First-principles data

We ran ωB97M-V/C-PCM//B3LYP-D4 on the aqueous cleavage of the Si-O bond of Si(OH)2F-OSiH3 (a cluster model of SiO2) by water (4 further explicit waters, in pure water, an alternative to the lowest path found, associative path) (remark: this method missed its lab check) and found that its largest free energy barrier at 25 °C measured from the reactants or any preceding minimum is 59.3 kJ mol⁻¹.

We ran ωB97M-V/SMD//B3LYP-D4 on Si–O bond cleavage in the low-k organosilicate cluster model Si(CH3)(OH)2–OSi(OH)3 by OH⁻ with N(CH3)4⁺ in aqueous solution (1 M pre-complexed etchant, +3 explicit H2O, associative route) (remark: this method missed its lab check) and found that its largest free energy barrier at 25 °C measured from the reactants or any preceding minimum is 64.9 kJ mol⁻¹ and its base-10 logarithm of the per-bond Eyring rate in s⁻¹ at 25 °C and a pre-associated etchant concentration of 1 mol L⁻¹ is 1.4.